Compound; System; Theory; Remark; Result
W (110), bare; reaction pyrrole → NC4H4* + H* (by N-H scission), simulation cell cross-section 1.13 nm²; r2SCAN+rVV10; this method missed its lab check on barriers; "activation barrier (from the adsorbed state) 0.97 eV; transition-state energy (relative to the separated reactants) -1.78 eV"
uncovered Ni(100) surface; etch step HCl(g) → Cl (on 4 Ni) + H (on 2 Ni) (HCl breaking its H-Cl bond), 0.96 nm^2 surface supercell; r2SCAN+rVV10; "not checked against measurements; no saddle was found"; activation barrier (from the start of the path) 0.00 eV